formula & system & functional & min. d(N–Cu), adsorbate N to surface Cu [Å] & largest N-H bond length change, adsorbed minus free molecule [Å] \\
\hline
NH$_2$ adsorbed on the bare (110) facet of Cu & coverage 0.93 × 10¹⁴ cm⁻², molecular state & r2SCAN+rVV10 & 1.93 & -0.012 \\